Simulation summary

| Crystal | Case | Functional | Remark | Result |
|---|---|---|---|---|
| amorphous indium gallium zinc oxide with an atomic ratio of In:Ga:Zn = 2:1:2 | Ga atom (bonded to 4 O; 3.65 Å from the defect) at interstitial H (charge +1; as a hydroxyl; nearest metals In at 2.6 Å, Zn at 2.7 Å, In at 2.7 Å, Ga at 2.7 Å and In at 3.0 Å) | HSE06 on r²SCAN geometries | such values missed their lab check; a learned potential made the glass | quadrupole coupling C_Q of ⁷¹Ga 18.8 MHz |
| amorphous indium-gallium oxide (1:2 In:Ga) | Ga atom (neighbours O at 1.85, 1.85 and 1.89 Å; H at 1.55 Å; nearest metal Ga at 3.00 Å; 1.55 Å from the defect) at interstitial H (charge -1; as H on metal; nearest metals Ga at 1.5 Å, In at 2.7 Å, Ga at 2.8 Å, Ga at 3.5 Å and Ga at 3.6 Å) | r2SCAN | such values missed their lab check; a learned potential made the glass; usually not the lowest form at this charge; includes a lasting rearrangement of the glass; the sign means little, as η is near 1 | quadrupole coupling C_Q of ⁷¹Ga -24.1 MHz; field-gradient asymmetry η 0.97 |
| amorphous Ga$_2$O$_3$ (a-Ga$_2$O$_3$) | Ga atom (bonded to 5 O; 2.00 Å from the defect) at an O vacancy (charge 0; the missing O was bonded to 4 Ga; nearest metals Ga at 2.0 Å, Ga at 2.1 Å, Ga at 2.3 Å, Ga at 2.3 Å and Ga at 3.1 Å) | HSE06 on r²SCAN geometries | such values missed their lab check; a learned potential made the glass; the sign means little, as η is near 1 | quadrupole coupling C_Q of ⁷¹Ga 19.7 MHz |
| amorphous Ga-Zn oxide (Ga:Zn = 5:1) | Ga atom (bonded to 4 O; 3.42 Å from the defect) at an O vacancy (charge 0; the missing O was bonded to 3 Ga; nearest metals Ga at 1.5 Å, Ga at 1.6 Å, Ga at 2.3 Å, Ga at 3.4 Å and Ga at 3.4 Å) | HSE06 on r²SCAN geometries | such values missed their lab check; a learned potential made the glass | quadrupole coupling C_Q of ⁷¹Ga 17.5 MHz |
| amorphous gallium-zinc oxide (2:1 Ga:Zn) | Ga atom (bonded to 4 O; 2.54 Å from the defect) at interstitial H (charge -1; as a hydroxyl; nearest metals Ga at 2.3 Å, Zn at 2.4 Å, Ga at 2.5 Å, Ga at 2.5 Å and Zn at 2.7 Å) | LAK on r²SCAN geometries | such values missed their lab check; a learned potential made the glass; metals trap two of the electrons; includes a lasting rearrangement of the glass | quadrupole coupling C_Q of ⁷¹Ga 13.3 MHz |
| amorphous indium gallium zinc oxide with an atomic ratio of In:Ga:Zn = 1:2:1 | Ga atom (bonded to 5 O; 3.65 Å from the defect) at an O vacancy (charge +2; the missing O was bonded to 2 Ga and 1 Zn; nearest metals Zn at 2.1 Å, Ga at 2.3 Å, Ga at 2.9 Å, Ga at 3.0 Å and Zn at 3.7 Å) | HSE06 on r²SCAN geometries | such values missed their lab check; a learned potential made the glass | quadrupole coupling C_Q of ⁷¹Ga 13.4 MHz |
| amorphous gallium-zinc oxide (1:2 Ga:Zn) | Ga atom (bonded to 4 O; 3.16 Å from the defect) at interstitial H (charge -1; as H on metal; nearest metals Zn at 1.6 Å, Zn at 1.7 Å, Zn at 2.9 Å, Zn at 3.1 Å and Ga at 3.2 Å) | LAK on r²SCAN geometries | such values missed their lab check; a learned potential made the glass; usually not the lowest form at this charge | quadrupole coupling C_Q of ⁷¹Ga 17.4 MHz |
| amorphous indium-gallium oxide (1:5 In:Ga) | Ga atom (bonded to 4 O; to 5 O without the defect; 3.06 Å from the defect) at an O vacancy (charge +2; the missing O was bonded to 1 In and 2 Ga; nearest metals Ga at 2.1 Å, Ga at 2.3 Å, In at 2.4 Å, Ga at 3.1 Å and Ga at 3.2 Å) | LAK on r²SCAN geometries | such values missed their lab check; a learned potential made the glass; includes a lasting rearrangement of the glass | quadrupole coupling C_Q of ⁷¹Ga 16.2 MHz |
| amorphous indium gallium zinc oxide with an atomic ratio of In:Ga:Zn = 1:4:1 | Ga atom (bonded to 4 O; 3.64 Å from the defect) at an O vacancy holding one H (charge -1; as H on metal; the missing O was bonded to 1 In and 2 Ga; nearest metals In at 1.7 Å, Ga at 1.9 Å, Ga at 1.9 Å, Ga at 3.2 Å and Ga at 3.6 Å) | r2SCAN | such values missed their lab check; a learned potential made the glass; metals trap two of the electrons, and in HSE06 such forms are almost never as stable as charge +1 | quadrupole coupling C_Q of ⁷¹Ga -18.2 MHz; field-gradient asymmetry η 0.66 |
| amorphous In-Ga-Zn oxide (In:Ga:Zn = 2:3:1) | Ga atom (bonded to 4 O at 1.81 to 1.91 Å), defect-free, quenched sample 3 | r2SCAN | such values missed their lab check; a learned potential made the glass | quadrupole coupling C_Q of ⁷¹Ga 9.0 MHz; field-gradient asymmetry η 0.40 |
| amorphous gallium-zinc oxide (1:1 Ga:Zn) | Ga atom (bonded to 5 O; 3.29 Å from the defect) at an O vacancy (charge +2; the missing O was bonded to 4 Zn; nearest metals Zn at 1.8 Å, Zn at 2.1 Å, Zn at 2.4 Å, Zn at 2.5 Å and Ga at 3.0 Å) | LAK on r²SCAN geometries | such values missed their lab check; a learned potential made the glass | quadrupole coupling C_Q of ⁷¹Ga 6.2 MHz |
| amorphous indium gallium zinc oxide with an atomic ratio of In:Ga:Zn = 1:3:6 | Ga atom (bonded to 4 O; 2.44 Å from the defect) at interstitial H (charge -1; as H on metal; nearest metals Zn at 1.7 Å, Ga at 1.9 Å, Zn at 2.1 Å, Ga at 2.4 Å and Zn at 2.9 Å) | LAK on r²SCAN geometries | such values missed their lab check; a learned potential made the glass; usually not the lowest form at this charge | quadrupole coupling C_Q of ⁷¹Ga 14.8 MHz |